- clean NiSi(010) (Pnma setting, b the shortest axis), surface Ni atom (bonded to 5 Si, and to Mo of the adsorbate; level with the adsorbate-free surface's top heavy atom) beside reacted Mo(CO)6 (split into C5MoO5 (on Ni and Si) and CO (on Ni)), coverage 0.89 per nm²: RPBE ΔSCF on r²SCAN+rVV10 geometries (remark: its lab check passed, but had no case like this; the thin slab distorts; the surface is metastable, as it has a lower form; its calibration, in a metal, may not carry over; other products may be lower) core-level Ni 2p3/2 binding energy (from the Fermi level, calibrated to one measured line) 852.76 eV
- bare NiAl (110) substrate, surface Ni atom (bonded to 6 Al and 4 Ni, and to I of the adsorbate; 0.2 Å below the adsorbate-free surface's top heavy atom; one of 6 alike) beside reacted SiI4 (split into Si (on Al and Ni) and 4 × I (on Al and Ni)), coverage 1.08 per nm²: r²SCAN ΔSCF on r²SCAN+rVV10 geometries (remark: its lab check passed, but had no case like this; other products may be lower) core-level Ni 2p3/2 binding energy (from the Fermi level, calibrated to one measured line) 852.81 eV, core-level Ni 2p3/2 binding-energy shift (relative to the substrate's own line) -0.06 eV, initial-state part of the Ni 2p3/2 shift (relative to the substrate's own line) -0.15 eV, final-state (screening) part of the Ni 2p3/2 shift (relative to the substrate's own line) 0.09 eV